* CdGeSe3 [C222], wavelength: 470, thickness: 500, diameter: 20, bias: 1.2, gap: HSE06, bands: semilocal: HSE06, with r²SCAN's spin-orbit correction calculated photodiode band gap 1.81 eV